Simulation summary

| Formula | Space group | Case | Theory | Remark | Result |
|---|---|---|---|---|---|
| Pd2IrFeLa2Sb4 | P21/m, monoclinic | SL with (m, n) = (2, 2) | r2SCAN | doubtful: the k-mesh, or the interpolation on it, may be too coarse | density of states within about 0.4 eV of the Fermi level 0.541 states/eV per atom |
| GaAlFe6 | P4/mmm, tetragonal | SL with (m, n) = (1, 1) | r2SCAN | - | density of states within about 0.4 eV of the Fermi level 0.730 states/eV per atom; spin polarisation near the Fermi level -51.16 %; largest spin moment on one atom 2.526 μB |
| SnZrS2Te2 | Cm, monoclinic | - | HISS+SOC | - | density of states within about 0.4 eV of the Fermi level 0.197 states/eV per atom |
| Mn4Sc4Si3Ge | Pm, monoclinic | - | BEEF-vdW | - | density of states within about 0.4 eV of the Fermi level 0.972 states/eV per atom; spin polarisation near the Fermi level -17.60 %; largest spin moment on one atom 2.812 μB |
| ZrTiTaVN2 | Pma2 | 2 + 2 superlattice | r2SCAN | - | density of states within about 0.4 eV of the Fermi level 0.457 states/eV per atom |
| ErIrGe3 | I4mm | - | PBEsol+SOC | - | density of states within about 0.4 eV of the Fermi level 1.184 states/eV per atom; largest spin moment on one atom 2.297 μB; largest orbital moment on one atom, in size 3.622 μB |
| USTe | P4/nmm | - | r2SCAN-L | - | density of states within about 0.4 eV of the Fermi level 0.829 states/eV per atom; spin polarisation near the Fermi level 92.03 %; largest spin moment on one atom 2.072 μB |
| PtNiRuV | Pmmm, orthorhombic | - | LDA | - | density of states within about 0.4 eV of the Fermi level 0.995 states/eV per atom |
| W2NbTiC3 | Cm, monoclinic | SL with (m, n) = (1, 1) | OFR2 | - | density of states within about 0.4 eV of the Fermi level 0.332 states/eV per atom |
| ZrCuSi | Pnma | - | PBEsol | - | density of states within about 0.4 eV of the Fermi level 0.447 states/eV per atom |
| Pt3SrB | P4mm, tetragonal | - | PBEsol+SOC | - | density of states within about 0.4 eV of the Fermi level 0.379 states/eV per atom |
| BiCuPtBa2Sb | P-6m2, hexagonal | SL with (m, n) = (1, 1) | BLYP | - | density of states within about 0.4 eV of the Fermi level 0.449 states/eV per atom |
| Sn2Ni2CaSrGe4 | Aem2, orthorhombic | SL with (m, n) = (2, 2) | PBEsol | - | density of states within about 0.4 eV of the Fermi level 0.340 states/eV per atom |
| ZnPt2Ni | P4/mmm, tetragonal | - | v2-sregTM | doubtful: the cells may be in different spin or electronic states, so their differences needn't come from the stated change | density of states within about 0.4 eV of the Fermi level 0.919 states/eV per atom |
| Zr2TeSe | Pmc21, orthorhombic | SL with (m, n) = (1, 1) | AM05 | - | density of states within about 0.4 eV of the Fermi level 0.455 states/eV per atom |
| B2 GaRh | Pm-3m, cubic | - | LDA | - | density of states within about 0.4 eV of the Fermi level 0.455 states/eV per atom |
| CdMo3 | Pm-3n, cubic | - | HSE06 | doubtful: the average over energy may be far from the value at the Fermi level itself, and can even change the other way | density of states within about 0.4 eV of the Fermi level 0.454 states/eV per atom |
| NiCoSi2 | Pmn21, orthorhombic | SL with (m, n) = (2, 2) | SOGGA | - | density of states within about 0.4 eV of the Fermi level 0.417 states/eV per atom |
| GaAlTe2 | P4/nmm, tetragonal | SL with (m, n) = (2, 2) | MN15-L | - | density of states within about 0.4 eV of the Fermi level 0.403 states/eV per atom |
| Hf2MgC | R-3m, rhombohedral | - | optB86b-vdW | - | density of states within about 0.4 eV of the Fermi level 0.459 states/eV per atom |
| Nb3Tl | Pm-3n | - | PBEsol | - | density of states within about 0.4 eV of the Fermi level 1.308 states/eV per atom |
| TiNbIr2SiGe | P-6m2 | 2 + 2 superlattice | N12-SX | doubtful: the cell's symmetry or starting geometry may have kept it from a lower structure | density of states within about 0.4 eV of the Fermi level 0.368 states/eV per atom |
| In2CuAg | P-6m2, hexagonal | - | SOGGA | - | density of states within about 0.4 eV of the Fermi level 0.319 states/eV per atom |
| GaAlTa2Nb2 | P-3m1, trigonal | SL with (m, n) = (2, 2) | TASK | - | density of states within about 0.4 eV of the Fermi level 0.617 states/eV per atom |
| Sn2Co2Cu2AuAg | Pmmm, orthorhombic | SL with (m, n) = (2, 2) | r2SCAN | - | density of states within about 0.4 eV of the Fermi level 0.457 states/eV per atom; spin polarisation near the Fermi level -33.50 %; largest spin moment on one atom 1.775 μB |
| NbIrCo2 | Ama2 | - | PBEsol | - | density of states within about 0.4 eV of the Fermi level 0.910 states/eV per atom; spin polarisation near the Fermi level -0.89 %; largest spin moment on one atom 0.124 μB |
| Pt3Zr2Hf | Immm, orthorhombic | - | PBEsol | - | density of states within about 0.4 eV of the Fermi level 0.657 states/eV per atom |
| GePbC | I41md, tetragonal | - | HSE06 | doubtful: the cell's symmetry or starting geometry may have kept it from a lower structure | density of states within about 0.4 eV of the Fermi level 0.392 states/eV per atom |
| V5Cr | Cmmm | - | PBEsol | - | density of states within about 0.4 eV of the Fermi level 1.413 states/eV per atom |
| ReAuGa2 | Pmma | - | HISS | - | density of states within about 0.4 eV of the Fermi level 0.275 states/eV per atom |
| Rh5Cr | P4/mmm, tetragonal | - | TASK | - | density of states within about 0.4 eV of the Fermi level 1.131 states/eV per atom |
| SrCaVO3 | P2/m | 1 + 1 superlattice | PBEsol | not the ground state | density of states within about 0.4 eV of the Fermi level 0.369 states/eV per atom; spin polarisation near the Fermi level 73.91 %; largest spin moment on one atom 2.269 μB |